Ge2ZrNbO6 [Amm2]
functional: r²SCAN
mean atomic volume: 13.8 Å³/atom

SnMnLa2O6 [C2/m], +2% strain applied along the [100] axis
functional: GGA-PBEsol
net spin moment: 0.50 Bohr magnetons per atom

ordered Sn0.75Si0.25Se2 [P-3m1], under biaxial strain of -1.5% in the (0001) plane
functional: LDA
remark: doubtful: the gap is so narrow that the bands may be crossed or inverted
calculated Eg: 0.12 eV

HfZrN2 [Amm2]
functional: GGA-PBE
electronic density of states near the Fermi level (within about 0.4 eV): 0.261 states/eV per atom

CuAgO [Cmme], at p = 10 GPa
functional: PET-OMAD-S (machine-learned potential)
minimum optical phonon frequency ω_min at the Γ point (imaginary modes negative): -88.00 cm^-1

MnVHf [Imma], uniaxial ε_[001] = +2%, ε⊥ = 0
functional: GGA-PBE
electronic density of states near the Fermi level (within about 0.2 eV): 0.656 states/eV per atom
ΔE vs. the undeformed cell: 4.666 meV atom⁻¹
uniaxial stress σ (positive in tension): 4.977 GPa

CoZnOTe [R3m]
functional: SevenNet-l3i5 (machine-learned potential)
mean atomic volume: 16.2 Å³/atom

TiZrPb2O6 [Amm2]
functional: PBE+U
directionally averaged hole effective mass (harmonic mean): 0.579 m_e

Hf3S5Se, sheet
functional: r²SCAN
minimum optical phonon frequency ω_min at the Γ point (imaginary modes negative): 55.23 cm^-1

MoW3S4Se4 [Pm], -0.75% strain applied along the [010] axis
functional: GFN1-xTB (tight binding)
mean atomic volume: 17.9 Å³/atom

CoV2P2 [Pnnm]
functional: GGA-PBE
net spin moment: 0.00 Bohr magnetons per atom

ZnCd2STe2 [Imm2], under biaxial strain of +1% in the (001) plane
functional: Stillinger-Weber (force field)
mean atomic volume: 29.0 Å³/atom

NbTaAl2O8 [Imm2]
functional: GGA-PBE
directionally averaged hole effective mass (harmonic mean): 1.785 m_e

Ru3Pt [Pm-3m], on the lattice of Fe3Pt
functional: GGA-PBEsol
electronic density of states near the Fermi level (within about 0.2 eV): 0.834 states/eV per atom
mean magnitude of the group velocity on the Fermi surface: 7.116 10⁵ m/s
GH: 290.6 GPa
Hill-averaged Young's modulus: 739.2 GPa
c11: 813.7 GPa
c12: 402.5 GPa

NiPt2Ru [P4/mmm], -3.6% strain applied along the [110] axis
functional: GGA-PBEsol
mean atomic volume: 13.3 Å³/atom

NbVK2O6 [Fm-3m]
functional: B3LYP
calculated Eg: 2.09 eV

PbGe5C2 [P3m1], at 16 GPa
functional: GGA-PBEsol
unit cell dimension a: 3.096 Å
unit-cell parameter c: 14.75 Å
density: 8.061 g/cm³
⟨dNN⟩: 2.168 Å
minimum first-shell distance around Pb: 2.760 Å
longest center-to-vertex distance in the Pb coordination polyhedron: 3.096 Å

MgW2 [Fd-3m]
functional: PET-OMAD-S (machine-learned potential)
GH: 84.59 GPa
Hill-averaged Young's modulus: 219.0 GPa
c11: 266.1 GPa
c12: 132.9 GPa
c44: 99.31 GPa
ν_VRH: 0.294

NiRhAsBi [P3m1]
functional: AM05
electronic density of states near the Fermi level (within about 0.2 eV): 0.684 states/eV per atom
mean magnitude of the group velocity on the Fermi surface: 4.992 10⁵ m/s

HfSnSe4 [P2/m], at 4 GPa
functional: GGA-PBE
calculated Eg: 0.00 eV

YSc3InN5 [R3m]
functional: PET-OMat-S (machine-learned potential)
formation enthalpy: -1.45 eV per atom

NbTi2Zr2N5 [C2/m], under biaxial strain of -2% in the (001) plane
functional: r²SCAN
longest center-to-vertex distance in the Ti coordination polyhedron: 2.200 Å
out-of-plane strain ε⊥ for the (001) orientation: 1.423 %

Mn2CaAs2O8 [R-3]
functional: PBE+U
mean atomic volume: 12.1 Å³/atom

NbSrO3 [P4/mbm], -0.8% strain applied along the [001] axis
functional: LDA
unit cell dimension a: 5.620 Å
unit-cell parameter c: 3.978 Å
density: 6.040 g/cm³
⟨dNN⟩: 2.124 Å
minimum first-shell distance around Nb: 1.989 Å
longest center-to-vertex distance in the Nb coordination polyhedron: 2.004 Å